Computed values

* gaseous SnHI, name: hydridoiodotin: B2GP-PLYP-D3(BJ)//ωB97X-D3(BJ) (remark: not checked against measurements; probably a little low, as the bonds to iodine come out too short) VEA 1.34 eV, vertical detachment energy of the anion 1.55 eV
* gaseous SbI, name: antimony monoiodide: ωB97M-V//ωB97X-D3(BJ) (remark: not checked against measurements; probably a little low, as the bonds to iodine come out too short) VEA 1.56 eV, vertical detachment energy of the anion 1.72 eV
* gaseous GeI2, name: diiodogermylene: ωB97M-V//ωB97X-D3(BJ) (remark: not checked against measurements; probably a little low, as the bonds to iodine come out too short) VEA 1.62 eV, vertical detachment energy of the anion 1.97 eV
* gaseous Ni(C2H4)(CO)2, name: dicarbonyl(ethylene)nickel: PBE0-D3(BJ)//ωB97X-D3(BJ) (remark: not checked against measurements) VEA 0.22 eV, adiabatic EA 0.41 eV, vertical detachment energy of the anion 0.54 eV
* gaseous RhOI, name: iodooxorhodium: PBE0-D3(BJ)//ωB97X-D3(BJ) (remark: not checked against measurements; probably a little low, as the bonds to iodine come out too short) VEA 2.34 eV, vertical detachment energy of the anion 3.23 eV
* gaseous PhNO2, name: nitrobenzene: PBE0-D3(BJ)//ωB97X-D3(BJ) (remark: not checked against measurements) VEA 0.74 eV, vertical detachment energy of the anion 1.43 eV
* gaseous HfH2, name: hafnium dihydride: B2GP-PLYP-D3(BJ)//ωB97X-D3(BJ) (remark: not checked against measurements; spin-contaminated) VEA 0.42 eV, adiabatic EA 0.51 eV, vertical detachment energy of the anion 0.60 eV
* gaseous CuI, name: copper monoiodide: r2SCAN-D4//ωB97X-D3(BJ) (remark: not checked against measurements; probably a little low, as the bonds to iodine come out too short) VEA 1.54 eV, vertical detachment energy of the anion 1.72 eV